Computed values

| Compound | Space group | Case | Functional | Remark | Hole capture barrier from Marcus theory (initial charge state +1) [eV] |
|---|---|---|---|---|---|
| diamond cubic Si | Fd-3m | As on Si's site next to Te on Si's site, net spin 1 μB at charge +2 and 0 μB at charge +1 | r2SCAN meta-GGA | it has rearranged away from the named sites; the pair isn't bound at some charges; one vibration describes it poorly; one charge would lose its carrier to a band; from an extrapolated curve; such barriers missed their lab check, and real ones can be far lower | 0.15 |